Simulation summary

Ca6AgAuSn4 (I4/mmm, #139); PET-OMat-S (machine-learned potential); bulk modulus: 37 GPa
AgGeSiAsP2 (P1, #1); GGA-PBEsol; bulk modulus: 77 GPa
Zn5Ag3Al4 (Cm, #8); SevenNet-l3i5 (machine-learned potential); bulk modulus: 74 GPa
MgZn2CdTe4 (Pm); GGA-PBEsol; bulk modulus: 43 GPa
YFClI (R3m, #160); r²SCAN+D3(BJ); bulk modulus: 31 GPa
In4AlSbP4 (Imm2, #44); GGA-PBEsol; bulk modulus: 64 GPa
Sr4N2HBr (R-3m, #166); optB88-vdW; bulk modulus: 45 GPa
ScBiAl2O6 (R3); r²SCAN; bulk modulus: 174 GPa
Pd7PtB4 (Cm, #8); MACE-MPA-0 (machine-learned potential); bulk modulus: 189 GPa
BeAgVO4 (I-4); LDA; bulk modulus: 90 GPa
CsKRbLaI6 (R3, #146); LDA; bulk modulus: 9 GPa
YPdGa2 (R-3m, #166); MACE-MPA-0 (machine-learned potential); bulk modulus: 78 GPa
Li2In2STe3 (C2, #5); MACE-MPA-0 (machine-learned potential); bulk modulus: 28 GPa
WNb2Mo5 (I4/mmm, #139); GGA-PBEsol; bulk modulus: 261 GPa
LaPdNiZn (R3m, #160); HSE; bulk modulus: 81 GPa
Cs4Sr4P2BiAs (I4mm, #107); PET-OMat-S (machine-learned potential); bulk modulus: 16 GPa
SrTiN2 (I-42d, #122); PET-OMat-S (machine-learned potential); bulk modulus: 96 GPa
ScTeH (P-6m2, #187); HSE; bulk modulus: 83 GPa
MoPt2Co (P4/mmm, #123); EAM (force field); bulk modulus: 209 GPa
Cd3HgZn2S6 (P3m1, #156); GGA-PBEsol; bulk modulus: 65 GPa
BaAlGa2Si (I4mm, #107); GGA-PBEsol; bulk modulus: 60 GPa
Ti4AlGe (I422, #97); HSE; bulk modulus: 135 GPa
Au7Cu (Fmmm, #69); PET-OMAD-S (machine-learned potential); bulk modulus: 162 GPa
MgCd2Zn5O8 (P3m1, #156); PET-OMat-S+D3(BJ) (machine-learned potential); bulk modulus: 119 GPa